First-principles data

| formula | system | method | remark | result |
|---|---|---|---|---|
| O-site vacancy in amorphous quaternary In–Hf–Zn–O, In:Hf:Zn = 3:1:2 | Fermi level at the conduction band minimum, against ½O2 | HISS | a learned potential made the glass; not checked against measurements; some of its traps are shallow in r2SCAN, and may ionise in a larger cell; at some sites another trap is over 1 eV lower | standard deviation of the formation energy over sites, charge state 0 0.75 eV |
| interstitial hydrogen in amorphous indium tin zinc oxide (In:Sn:Zn = 1:1:1) | Fermi level at the conduction band minimum, against ½H2 | DD-PBE0 | a learned potential made the glass; not checked against measurements; some of its traps are shallow in r2SCAN, and may ionise in a larger cell | standard deviation of the formation energy over sites, charge state -1 0.48 eV |
| interstitial O in amorphous In-Ga oxide (In:Ga = 1:1) | Fermi level at the conduction band minimum, against ½O2 | HISS | a learned potential made the glass; not checked against measurements, and a related check on crystals missed | standard deviation of the formation energy over sites, charge state -2 0.38 eV |
| vacant O site in amorphous In–Si oxide (In:Si = 5:1) | Fermi level at the conduction band minimum, against ½O2 | DD-PBE0 | a learned potential made the glass; not checked against measurements; some of its traps are shallow in r2SCAN, and may ionise in a larger cell | standard deviation of the formation energy over sites, charge state 0 0.67 eV |
| H_O (one H on an O site) in amorphous In-W-Zn oxide with In:W:Zn = 3:1:2 | Fermi level at the conduction band minimum, against ½O2 and ½H2 | DD-PBE0 | a learned potential made the glass; not checked against measurements; single trapped electrons weren't searched, and may be lower in hybrids | standard deviation of the formation energy over sites, charge state +1 0.27 eV |
| O-site vacancy in amorphous quaternary In–Ga–Sn–O, In:Ga:Sn = 4:1:1 | Fermi level at the conduction band minimum, against ½O2 | r2SCAN meta-GGA | a learned potential made the glass; not checked against measurements | standard deviation of the formation energy over sites, charge state +2 0.77 eV |
| vacant O site in amorphous In–Ge oxide (In:Ge = 5:1) | Fermi level at the conduction band minimum, against ½O2 | r2SCAN meta-GGA | a learned potential made the glass; not checked against measurements | standard deviation of the formation energy over sites, charge state +2 0.67 eV |
| interstitial H in amorphous In-Si-O with an In/Si atomic ratio of 14/1 | Fermi level at the conduction band minimum, against ½H2 | HSE06 hybrid DFT | a learned potential made the glass; not checked against measurements; some of its traps are shallow in r2SCAN, and may ionise in a larger cell | standard deviation of the formation energy over sites, charge state -1 0.48 eV |
| fluorine incorporated in place of oxygen in an amorphous In-Zn-O network (In-to-Zn ratio of 1 to 5) | Fermi level at the conduction band minimum, against ½F2 and ½O2 | r2SCAN meta-GGA | a learned potential made the glass; not checked against measurements | standard deviation of the formation energy over sites, charge state +1 0.41 eV |